Calculated properties

Q: What does PBEsol+DMFT give for Sn<sub>2</sub>Mn<sub>2</sub>Ca in No. 69 (on the lattice of CaAg2Sn2)?
A: The highest long-lived on-site d-electron moment in the paramagnetic (PM) phase is 3.523 μB and the max. d-shell μ<sub>inst</sub> is 3.659 μB.